When ZnRe2O8 (zinc perrhenate) (space group P-3m1) is calculated with optB86b-vdW, the density is 5.34 g/cc and the decomposition energy ΔEd (compound minus competing phases) is -77 meV/atom. As measured, ZnRe2O8 (phase not stated) has a density of 5.46 g/cm³.

When Lu5Y5Ni4Pt4Au2Sn2Bi4Sb4 (space group I-4) is calculated with r2SCAN, the density is 10.29 g/cc and the cohesive energy (E_coh) is 4.87 eV atom⁻¹.